Calculated properties

* lithium orthothiosilicate in #15: TASK calculated excess of the least direct gap over the band gap in TASK 0.18 eV
* calcium nitride in #167: TASK calculated excess of the least direct gap over the band gap in TASK 0.15 eV
* Cs3Ag3Bi2 in R-3m: TASK calculated excess of the least direct gap over the band gap in TASK 0.36 eV
* Li₃AgO₂ in #72: TASK calculated excess of the least direct gap over the band gap in TASK 0.35 eV
* LiSi₄C₂N₃ in #20: TASK calculated excess of the least direct gap over the band gap in TASK 0.16 eV
* Ba₃SrTa₂O₉ in #164: TASK calculated excess of the least direct gap over the band gap in TASK 0.07 eV
* Ag₃SO₄ in #147: TASK calculated excess of the least direct gap over the band gap in TASK 0.39 eV
* Li₅InS₄ in #23: TASK calculated excess of the least direct gap over the band gap in TASK 0.00 eV
* BeCN₂ in #160: TASK calculated excess of the least direct gap over the band gap in TASK 1.76 eV
* spinel ZnSc₂O₄: TASK calculated excess of the least direct gap over the band gap in TASK 0.00 eV